Computed values

Compound	Space group	System	Method	Remark	Result
SiO2 in contact with Si(111), abrupt model	-	-	r2SCAN with HSE06 band edges	the glass was annealed by switching bonds; doubtful; this method missed its lab check	photoemission threshold 3.76 eV
FeTaTe3	P2_1/m, no. 11	-	r²SCAN	-	Curie Weiss temperature -949 K
Zr(C2O4)(OH)2	C2/c	at 300 K	r²SCAN	-	four phonon percent of heat carrying phonons scattering 10; tunnelling percent of conductivity 6
Gd2Zr2O7	C2/m	-	r2SCAN + SOC	-	orbital moments (spins along [0.10 0 1], Gd) 0.015 μB; orbital moments (spins along b, Gd) 0.015 μB
Ti3AtCl7	P1, no. 1	-	r2SCAN+U+rVV10	-	mean Bader charge (Ti) 1.75 e; mean Bader charge (At) -0.42 e; mean Bader charge (Cl) -0.69 e
Mg2(PO4)(OH)	Pnma	at 300 K	r²SCAN	-	frequency below which heat is carried in 100 nm grains (50%) 102 cm-1
HgGa4As4Se	R3m	Se vacancy	HSE06	-	transition level above valence band (+2/0) 0.17 eV; transition level below conduction band (+2/0) 0.81 eV; transition level above valence band (0/-1) 0.89 eV; transition level below conduction band (0/-1) 0.10 eV; transition level above valence band (-1/-2) 0.98 eV; transition level below conduction band (-1/-2) 0.00 eV
Ca3In	P6_3/mmc, no. 194	-	r²SCAN	-	field gradient Vzz (In) 1.34 ×10²¹ V/m²; quadrupole coupling size (In) 25.0 MHz; highest NQR line (In) 4.16 MHz